First-principles data

CuPt-type In0.5Ga0.5P by r²SCAN+rVV10 → larger of the average electron and hole effective masses 0.40 m₀